First-principles data

formula, symmetry, system, method, remark, result
moly disilicide, #139, "vacancy-assisted Au migration, Si-site substitutional–vacancy pair, vacancy also on the Si site", RPBE on r2SCAN geometries, the same calculation in r2SCAN missed its lab check; may not be converged with the cell's size, activation energy of diffusion at a fixed vacancy concentration 0.82 eV
gas-phase ligand-exchange reaction InCl3 + AlH3 → InHCl2 + AlH2Cl, -, -, ωB97M-V//ωB97X-D3(BJ), not checked against measurements, enthalpy change of the reaction at 298 K -77.1 kJ mol⁻¹; free enthalpy of reaction ΔrG at 100 °C and 1 bar -85.6 kJ mol⁻¹; free enthalpy of reaction ΔrG at 200 °C and 1 bar -88.3 kJ mol⁻¹; free enthalpy of reaction ΔrG at 300 °C and 1 bar -91.1 kJ mol⁻¹; free enthalpy of reaction ΔrG at 400 °C and 1 bar -94.1 kJ mol⁻¹
a-In-Zn-O (cation ratio In:Zn = 5:1), -, "In atom (neighbours O at 2.01, 2.11, 2.12, 2.14 and 2.21 Å; nearest metal In at 3.15 Å; 5.15 Å from the defect) at an O vacancy (charge +1; the missing O was bonded to 1 In and 2 Zn; nearest metals Zn at 1.8 Å, In at 2.0 Å, Zn at 2.3 Å, In at 3.1 Å and In at 3.6 Å)", LAK on r2SCAN geometries, a learned potential made the glass; it may ionize in a larger cell; this form is never the stable one in HSE06, local s spin magnetization inside the PAW sphere 0.002 electrons; p contribution to the atom's net spin in its projector augmented-wave (PAW) sphere 0.002 electrons; l = 2 spin population in the atom's PAW augmentation sphere 0.001 electrons
reaction 2 NiCp(NO)(g) + 10 Al(CH3)2Cl(g) → Ni2Al3(s) + 2 AlCp(g) + 5 Al(CH3)Cl2(g) + 2 HCN(g) + 2 CO(g) + 5 H2(g) + 11 CH3(g), -, -, RPBE//rev-vdW-DF2, "this method missed its lab check, putting depositions too far uphill", ZPE-uncorrected reaction energy (electronic energies only) 20.59 eV; ΔG at 200 °C with each gas at 1 bar 9.71 eV; ΔG at 300 °C with each gas at 1 bar 7.87 eV; ΔG at 400 °C with each gas at 1 bar 6.03 eV
the reaction cyclo[C(CHCH)CHCHCHCH]* → cyclo[C(CCH)CHCHCHCH]* + H* on Mo(110), -, -, rev-vdW-DF2, -, "dTS(C-H), breaking bond 1.48 angstrom; imaginary frequency of the transition state (magnitude, rigid slab) 923 cm⁻¹; net adsorbate charge at the transition state from Bader analysis -1.96 e; ZPE correction to the forward barrier -0.13 eV"
amorphous-like RuO2 layer on Ru(0001) with 3.8 surface OH per nm² (modelling Ru's native oxide), -, "reaction aniline → NHPh* + H* (by N-H scission), supercell area of 1.57 nm²", r2SCAN+rVV10, this method missed its lab check on barriers; one patch of a glass that a learned potential made, activation barrier from the adsorbed state 1.21 eV; ΔE‡ relative to the separated reactants -0.68 eV
"ZnS (wurtzite, P6_3mc)", -, "stress-free, single domain", hybrid DFT (HSE06), not checked against measurements, "piezoelectric charge constant d33 1.8 pm/V; piezoelectric charge constant d31 -1.2 pm/V; piezoelectric charge constant d15 -3.3 pm/V; effective piezoelectric coefficient d33,f of a clamped film along c 1.08 pm/V"
the gas-phase ion-pair formation e⁻ + InHBr → InH⁺ + Br⁻ + e⁻, -, -, B2GP-PLYP-D3(BJ)//ωB97X-D3(BJ), not checked against measurements, thermodynamic threshold energy at 0 K 6.91 eV
beta-Ga2O3, C2/m, "Be on Ga's site, on the 4i site with 4 O neighbours at a mean 1.85 Å", hybrid DFT (HSE06), not checked against measurements, minimum stable charge q_min -1 e
Cl interstitial in amorphous In-Ga-O (In:Ga = 3:1), -, "at a site where it relaxes in charge state -1 to a chloride ion with Cl–In bond lengths of 2.63, 2.72 and 2.84 Å, Fermi level at the CBM, relative to ½Cl2", DD-PBE0, a learned potential made the glass; not checked against measurements; one site in one model, energy required to form the defect in charge state -1 -0.24 eV
reaction Pt(cyclo[CH2CH2CHCHCH2CHCHCH])(CH3)2* → Pt(CH3)2* + cyclo[CH2CH2CHCHCH2CHCHCH]* on Si-terminated PtSi(011) (axes b < a < c), -, -, harmonic transition-state theory on rev-vdW-DF2, this method missed its lab check on barriers; the saddle is mainly another motion than the bond's breaking, log10(kf/s⁻¹) at 200 °C 2.7; log10(kf/s⁻¹) at 300 °C 4.6; log10(kf/s⁻¹) at 400 °C 5.9
polar orthorhombic (Pca21) Hf0.5Zr0.5O2 with Ga on 9.38% of the cation sites and V on 9.38% of the cation sites, -, "no applied stress, one SQS realization with cell contents Hf13Zr13Ga3V3O64", r2SCAN+rVV10, not checked against measurements, a-axis lattice parameter 5.290 angstrom; b lattice parameter 4.988 angstrom; lattice constant c 5.035 angstrom
Al(C2H5)(acac) adsorbed on Al/Ir-terminated IrAl(110), -, acac: acetylacetonate, rev-vdW-DF2, -, net QTAIM charge on the adsorbate -0.46 e; ΔΦ_ads at an area of 1.79 nm² per adsorbate -0.48 eV; highest harmonic vibrational frequency of the adsorbate 3030 cm⁻¹
Nb, Im-3m, "Si migration by the vacancy mechanism, on Nb's site, paired with a vacancy of Nb", RPBE on r2SCAN geometries, the same calculation in r2SCAN missed its lab check on differences between solutes, "activation energy for diffusion including vacancy formation, thermal equilibrium vacancies 3.00 eV; activation energy of diffusion at a fixed vacancy concentration 0.39 eV"
amorphous SiO2 with 4.1×10¹⁴ OH/cm², -, "reaction O-H* + Ru(EtCp)(NC4H4) → O-Ru(EtCp)* + pyrrole (Ru(EtCp)(NC4H4) = (ethylcyclopentadienyl)(pyrrolyl)ruthenium), supercell area of 1.45 nm²", r2SCAN+rVV10, this method missed its lab check on barriers; a lower path may exist; one patch of a glass that a learned potential made; the slab has a lower form, activation barrier from the adsorbed state 1.04 eV; ΔE‡ relative to the separated reactants -0.46 eV
"freestanding (110)-oriented film of rocksalt MgO (Fm-3m, 10 cation layers thick)", -, "(2×2) surface cell of 50 Å², 2 HCl adsorbed per side", r2SCAN+rVV10, not checked against measurements, bond length averaged over cation layer 1 as counted from each of the two surfaces 2.128 angstrom; bond length averaged over cation layer 2 as counted from each of the two surfaces 2.065 angstrom; bond length averaged over cation layer 3 as counted from each of the two surfaces 2.098 angstrom; bond length averaged over cation layer 4 as counted from each of the two surfaces 2.091 angstrom; bond length averaged over cation layer 5 as counted from each of the two surfaces 2.094 angstrom
gas-phase dissociative ionization e⁻ + Ti(NEtMe)3 → Ti(NEtMe)2⁺ (rearranged) + NEtMe + 2 e⁻, -, -, ωB97M-V//ωB97X-D3(BJ), not checked against measurements, thermodynamic threshold energy at 0 K 8.74 eV
aqueous Si–N cleavage of the Si(NH2)2(OH)-N(SiH3)2 cluster model of SiN_x with water as the reactant and H3PO4 as the promoter, -, "plus 3 explicit H2O, etchant conc. 1 M, proceeding associatively", ωB97M-V/C-PCM//B3LYP-D4, this method missed its lab check, "relative free energy ΔG of the adduct INT3 at 25 °C with the separated reactants as reference -34.1 kJ mol⁻¹; ΔG(separated reactants → adduct Int4) at 25 °C -50.2 kJ mol⁻¹; G(TS5, Si–O cleavage) − G(separated reactants) at 25 °C -14.8 kJ mol⁻¹; relative Gibbs energy of intermediate 5 (adduct, 25 °C, separated reactants = 0) -41.6 kJ mol⁻¹; Gibbs energy of the sixth transition state relative to the separated reactants (Si-O forms, 25 °C) -0.2 kJ/mol; INT6 adduct free energy at 25 °C referenced to infinitely separated reactants -8.4 kJ mol⁻¹"
Ag at the (11-21)[1-100] symmetric tilt grain boundary in hcp Ru, -, one solute atom per 0.84 nm², DFT (r2SCAN), not checked against measurements; the host has moments that may be an artifact, "E_seg^FS (substitutional site in bulk Ru → most stable site on either fracture surface, negative = bound) -2.49 eV"
CuAu-I ordered InGaAs2, P-4m2, "vacancy of In, net spin 2 μB at charge -1 and 1 μB at charge -2", HISS, "such barriers missed their lab check, and real ones can be far lower", "classical electron capture barrier at charge -1 from the configuration coordinate diagram 0.00 eV; non-radiative electron-capture barrier by Marcus theory, starting from charge state -1 0.00 eV; Marcus barrier for valence-band hole capture by the -2 charge state 0.14 eV"
gas-phase dissociation SiCl2(NEtMe)⁻ → SiCl(NEtMe)⁻ + Cl, -, -, ωB97M-V//ωB97X-D3(BJ), not checked against measurements, dissociation energy D_0 4.85 eV
180° ferroelectric domain wall lying in the (10-10) plane of wurtzite Al0.667Y0.333N, -, "inversion boundary IDB* with zigzag structure, one sample of random alloy disorder on 216 sites", PBEsol on r2SCAN+rVV10 geometries, not checked against measurements, domain wall energy 122 mJ/m²; mean barrier for sideways motion of the flat domain wall by one step 322 mJ/m²
"hydroxylated monoclinic HfO2(-111) surface (2.3 terminal OH/nm², 2.3 bridging OH/nm²)", -, "C atom (in C13H17Hf; bonded to 3 H and C; one of 2 alike) of the adsorbed product of the step O-H* + Hf(MeCp)2Me(OMe) → O-Hf(MeCp)2Me* + MeOH, areal coverage of 0.76 per square nanometer", r2SCAN ΔSCF on r2SCAN+rVV10 geometries, "its lab check passed, but had no case like this; the product may have lower forms", "C 1s BE (vs. E_vac of the adsorbate-free surface, one-point calibration to experiment) 289.79 eV"
diamond cubic elemental silicon, #227, "complex formed by an interstitial C atom and an interstitial H atom, charge 0, C1 symmetry, local vibrational mode: the 2nd highest of 7, a bend or wag of H across its bond to C", RPBE at r2SCAN's lattice, -, "harmonic vibrational frequency (64-site supercell, single k-point) 1062 cm⁻¹"